First-principles data

Crystal, Symmetry, Method, εs, expt.
phenacite (Be2SiO4), -, r2SCAN+rVV10, 5.9, static permittivity 6.22
AlPO4, P21, r²SCAN, 3.8, AlPO4 (phase not stated): static permittivity 3 (microwave dielectric ceramic)